First-principles data

| Compound | Space group | Case | Functional | Remark | Result |
|---|---|---|---|---|---|
| Ag2Br3Cl2Cs3 | I4/mmm, No. 139 | [110] axis strained uniaxially by +1% | r2SCAN+SOC | - | energy relative to the unstrained cell 0.377 meV/atom; uniaxial stress, positive in tension 0.318 GPa |
| AsN6PZn4 | Cm, No. 8 | +2% biaxial strain parallel to (010) | HSE06+BSE | - | refractive index at 589 nm with excitons 2.428 |
| C4Eu3Fe4La | I4mm, No. 107 | - | MACE-MPA-0 (machine-learned potential) | doubtful: it relaxed to a cell whose proportions differ from the given one's by over 8%; without LO-TO splitting | highest zone-center phonon frequency 426 cm-1 |
| MgHf2C | R3m | - | r2SCAN meta-GGA | - | formation energy -0.55 eV/atom |
| C3GaNSi3 | Pm, No. 6 | - | DFT-LDA | - | calculated band gap 2.55 eV |
| La4Ru4Si3Ge | I4mm | at 0.5 GPa | r2SCAN+SOC | - | volume 21.6 Å³/atom |
| Co3Cu2NiPt6 | C2/m, No. 12 | - | DFT (PBEsol) | - | density of states within about 0.4 eV of the Fermi level 1.060 states/eV per atom; spin polarisation near the Fermi level -48.26 %; shear modulus (Hill average) 106.6 GPa; Young's modulus (Hill average) 279.3 GPa; highest zone-centre vibration of the computed cell 252.7 cm⁻¹; largest spin moment on one atom 1.922 μB |
| CuSScSe | C2/m, No. 12 | - | DFT (PBEsol) | - | hole mass (harmonic mean over directions) 0.312 m_e; shear modulus (Hill average) 34.45 GPa; Young's modulus (Hill average) 88.80 GPa; Poisson's ratio (Hill average) 0.289; longitudinal speed of sound in a polycrystal 4.895 km/s; transverse speed of sound in a polycrystal 2.668 km/s |
| BrClF4HfK2 | Cm, No. 8 | - | EV93 | - | mean electronic relative permittivity 2.353; long-wavelength refractive index (mean over directions) 1.534 |
| CuGaMgPd | F-43m, No. 216 | - | DFT (PBEsol) | - | volume 14.3 Å³/atom |
| SeSr6Te5 | C2/m, No. 12 | - | r2SCAN meta-GGA | - | hole mass (harmonic mean over directions) 0.401 m_e; highest zone-centre vibration of the computed cell 151.8 cm⁻¹ |
| O4Pb3Sr | Pm-3m, No. 221 | - | TM | - | volume 17.5 Å³/atom |
| Hf2S4SeTe3Zr2 | Pm, No. 6 | - | rVV10 | - | volume 26.7 Å³/atom |
| As4GaIn4Sb | I-4m2, No. 119 | +1.5% biaxial strain parallel to (001) | DFT (PBEsol) | - | lowest optical phonon at the zone centre (negative if imaginary) 35.11 cm⁻¹ |
| BeAg2SnTe2Se2 | C2 | - | CAM-B3LYP | - | volume 27.9 Å³/atom |
| MgNiO2 | I41/amd, No. 141 | +2% biaxial strain parallel to (001) | HSE06 hybrid DFT | not the ground state | lowest optical phonon at the zone centre (negative if imaginary) 193.7 cm⁻¹ |
| Ba2Pt2RhAuB4 | C222 | - | PET-OMat-S (machine-learned potential) | - | bulk modulus 89 GPa |
| Hf2Ir3Sc | P4/mmm, No. 123 | - | TM | - | volume 16.9 Å³/atom |
| Cs2I2Na2O | I4/mmm, No. 139 | - | DFT (PBEsol) | - | bulk modulus 13 GPa |
| AgIn2Sn2 | P-3m1, No. 164 | - | r2SCAN meta-GGA | - | formation energy 0.10 eV/atom |
| Ge2HfO8Ti | Imm2, No. 44 | - | LAK | - | calculated smallest direct gap 2.292 eV |
| HfN4NbV2 | P3m1, No. 156 | - | r2SCAN meta-GGA | - | resistivity from phonons at 300 K (in the basal plane) 24.76 μΩ cm; resistivity from phonons at 300 K (along c) 294.0 μΩ cm; electron-phonon coupling constant λ 0.232; electrons' mean free path at 300 K 7.568 nm |
| AgAu2Mg2Y2Zn | P-4m2, No. 115 | - | PET-MAD-S 1.6 (machine-learned potential) | without LO-TO splitting | highest zone-center phonon frequency 206 cm-1 |
| FeGeK2Te4 | I-42m, No. 121 | +1% uniaxial deformation along [001], cell otherwise fixed | r2SCAN+rVV10 | - | net magnetic moment 0.50 μB/atom |
| Bi4O7 | P-1, No. 2 | +2% (001) biaxial strain, out-of-plane dimension fixed | r2SCAN meta-GGA | - | mean distance to the nearest neighbour 2.129 Å; shortest distance from O to its first shell of neighbours 2.073 Å; longest distance from O to its first shell of neighbours 2.692 Å |
| AlCu2O4Sc | P-3m1, No. 164 | - | PET-OMat-S (machine-learned potential) | - | elastic constant C44 19.47 GPa; Poisson's ratio (Hill average) 0.351; longitudinal speed of sound in a polycrystal 6.683 km/s; transverse speed of sound in a polycrystal 3.201 km/s; elastic Debye temperature 472.7 K |
| Mg2PtSi | P63/mmc, No. 194 | - | r2SCAN-L | - | formation energy -0.57 eV/atom |
| AsS3Zn | C2/m, No. 12 | +0.5% biaxial strain parallel to (001) | HSE06+D3 | - | longest distance from Zn to its first shell of neighbours 2.589 Å; strain normal to the (001) plane -0.205 % |
| Cs2Rb2NaAg3S4 | Fmm2 | - | DFT (PBEsol) | - | bulk modulus 25 GPa |
| ScGaN2 | R-3m | - | DFT (PBEsol) | - | volume 10.3 Å³/atom |
| NiRh4 | I4/m, No. 87 | - | DFT-LDA | - | volume 12.7 Å³/atom |
| LiYAuIn | F-43m | - | vdW-DF | - | formation energy -0.59 eV/atom |